First-principles data

BLYP run on FrLi2As (Pmmn) finished: Debye temperature (elastic) = 147.0 K
hybrid DFT (HSE06) run on Zn2CuIrBa4 (P-6m2, No. 187), V_Ba^{0} defect (next to 3 Ir and 3 Zn), 32-atom supercell, referenced to the pure elements (remark: doubtful: it includes the strain energy of another functional's geometry) finished: E_form = 2.1 eV
HSE06+D3 run on ruthenium diselenide (C2/m, No. 12), 2D sheet, 1L finished: cleaving energy = 0.3 J/m²
B1WC run on SnPb3O6 (R-3, No. 148), In_Pb defect (site 1 of 2), 8.33% In doping (remark: doubtful) finished: net spin magnetization integrated over the cell = 1 μB
PET-OMAD-S+D3(BJ) (machine-learned potential) run on Pt2HfS6 (R-3, No. 148), 2D sheet, 1L finished: cleaving energy = 0.7 J/m²
MS1 run on Ti2WTa3C6 (P-1, No. 2), V_Ta^{0} defect (site 2 of 2), 24-atom supercell, referenced to the pure elements (remark: doubtful: it includes the strain energy of another functional's geometry) finished: E_form = 4.2 eV
OFR2 run on Sc4Ni3Sn (C2/m) finished: density of states within about 0.4 eV of the Fermi energy = 0.679 states/eV per atom
evGW0@r2SCAN run on Al2In2NAs3 (P-4m2, No. 115) finished: computed energy band gap = 0.4 eV
PET-MAD-S 1.6 (machine-learned potential) run on WTiB2 (Amm2, No. 38) finished: V/N = 10 Å³/atom
r2SCAN+D3(BJ) run on SrCu2O3 (Cmmm), Sc substituting for Sr, 1 in 9 finished: density of states within about 0.4 eV of the Fermi energy = 0.311 states/eV per atom
r2SCAN+SOC run on Ta2Si (I4/mcm) finished: density of states within about 0.4 eV of the Fermi energy = 0.492 states/eV per atom
rVV10 run on TaSn3S4Se4 (Pm), Te substituting for Se (site 1 of 3), 1 in 8 finished: energy of substitution = 0.4 eV